DFT results

[PET-MAD] MnNi₄Zn₃ [R-3m], (01-18) surface plane: MLIP molecular adsorption energy of H₂S (MLIP-relaxed structures) = -1.11 eV
[r²SCAN+rVV10] HgSnSe [Cmme]: density ρ = 8.30 g/cm³, formation energy with respect to competing phases = 43 meV per atom, atomisation energy per atom = 2.58 eV per atom, electronic density of states at the Fermi level N(EF) = 0.13 per eV per atom
[r2SCAN] In₃₆TcTe₁₈Se₁₇ [P3m1]: density ρ = 5.49 g/cm³, formation energy with respect to competing phases = 65 meV per atom, atomisation energy per atom = 2.95 eV per atom
[r2SCAN] ordered In₁.₅Ga₀.₅O₃ [R-3]: depth of the in-gap state of the self-trapped hole = 1.05 eV, energy gain upon hole self-trapping = 0.372 eV
[r2SCAN] V₆MnSi [Pm-3], (110) surface plane: γ_surf = 2.88 J/m^2
[the study of a defect (r²SCAN+rVV10, against HSE06's band edges)] ordered Hg₀.₇₅Cd₀.₂₅Te [P-43m], cobalt interstitial defect: defect formation energy E_f (EF at midgap, most favorable chemical potentials) = 1.12 eV, interstitial formation energy at mid-gap (elemental reference) = 1.12 eV
[r²SCAN+rVV10] Y₄CdS₂ [Cmcm]: enthalpy of formation = -1.46 eV per atom
[r²SCAN+rVV10] HfMnAs [Pnma], (013) surface plane: γ_surf = 1.92 J/m^2